With hybrid DFT (HSE06), we obtain for the Hf_Zr–Si_Zr complex in monoclinic ZrO₂ (P2₁/c) (charge -1, spin 1/2, about C1 symmetry, nucleus: O with 3 Zr at 2.08 to 2.18 Å, 2.69 Å from the atom with the most spin) an oxygen-17 hyperfine interaction tensor eigenvalue closest to zero of -21.5 MHz, a principal component of A(¹⁷O) with the second-largest magnitude of -21.6 MHz, a principal component of A(¹⁷O) with the largest absolute value of -32.1 MHz and a core-polarisation term of the isotropic ¹⁷O HFCC of 2.21 MHz. With DFT (r2SCAN), we obtain for oxygen trapped by the nitrogen vacancy in Ta₄N₅ (I4/m) (energetically preferred site on the N sublattice) (remark: not checked against measurements) a common logarithm of the vacancy content per matrix atom that puts half of the O in O–vacancy complexes at 100 °C of -65.5, a common logarithm of the vacancy content per matrix atom that puts half of the O in O–vacancy complexes at 400 °C of -36.4 and a common logarithm of the vacancy content per matrix atom that puts half of the O in O–vacancy complexes at 800 °C of -23.0. With rev-vdW-DF2, we obtain for a bilayer of PtSSe (S-Pt-Se from the bottom) on PtSSe (Se-Pt-S from the bottom) midway between AcB CaB and AcB AbC stacking (atomic planes listed from the bottom, A/B/C for anions and a/b/c for cations) (remark: not checked against measurements; sensitive to the choice of valence shells) an energy relative to AcB CaB stacking of 29.23 meV per unit cell and a d_int (distance between the layers' facing atomic planes) of 2.834 Å. Calculations on the Y_Hf–Y_Hf complex in HfSiO₄ (I4₁/amd) (energetically preferred configuration in each charge state) with hybrid DFT (HSE06) (remark: the supercell may bias an open shell's anisotropy; not checked against measurements) yield an ε(0/-1) − E_VBM at ΔV/V = -1.5% (hydrostatic) of 0.521 eV, an ε(0/-1) − E_VBM at ΔV/V = +1.5% (hydrostatic) of 0.531 eV, a (0/-1) charge transition level above the VBM at -2% biaxial strain in the (001) plane of 0.465 eV, a (0/-1) charge transition level above the VBM at +2% biaxial strain in the (001) plane of 0.547 eV, a (0/-1) charge transition level above the VBM at -1% strain under uniaxial stress along [100], most favorable defect orientation of 0.551 eV and a (0/-1) charge transition level above the VBM at +1% strain under uniaxial stress along [100], most favorable defect orientation of 0.566 eV. Calculations on ZrCp(NMe2)3 adsorbed on Ge(100)-(2×1), with one H on each dimer atom (coverage 0.78 per nm², reacted: ZrC11H24N3 (with H from the surface, on Ge)) with rev-vdW-DF2//r2SCAN+rVV10 (remark: not checked against measurements; other products may be lower) yield an adsorption energy of the reacted state relative to the gas-phase molecule (negative if exothermic) of -0.92 eV. With rev-vdW-DF2, we obtain for Ru/Si-terminated CsCl-type RuSi(110) precovered with 14.4 F per nm², with SiH₃SiH₂ adsorbed (0.97 nm² of surface per periodic cell) (remark: the surface itself rearranges; the layer rearranges into a lower form than its reference; an adsorbed state may be short-lived; the search may have missed a lower arrangement of the layer; may include a further rebuilding of the surface; the layer is metastable) a Bader charge on the adsorbate (net) of 0.43 e, a ΔΦ_ads of -0.78 eV and a highest adsorbate normal-mode frequency (harmonic approximation) of 2219 1/cm. With TASK on r2SCAN+rVV10 geometries, we obtain for a polar Pca2_1 Hf₀.₅Zr₀.₅O₂(001) slab between the O faces of two IrO₂(100) electrodes shorted together (8 cation planes thick, ordered alloy, rutile IrO2 strained to fit the film, abrupt single-domain model, polarization counted from cubic fluorite, with 1/2 N added for each outermost cation at its top interface, at the bottom electrode) (remark: the same calculation in r2SCAN+rVV10 missed its lab check; an electrode reconstructed; includes any change in the interface's bonding) a ferroelectric modulation of the electron barrier height (polarisation away from minus towards the electrode) of 2.10 eV. Calculations on the product complex of the gas-phase ligand exchange GeH4 + AlI3 → GeH3I + AlHI2 (singlet) with PBE0-D3(BJ)//ωB97X-D3(BJ) (remark: not checked against measurements) yield a H(298 K) − ΣH(free reactants, 298 K) of 17.3 kJ mol⁻¹.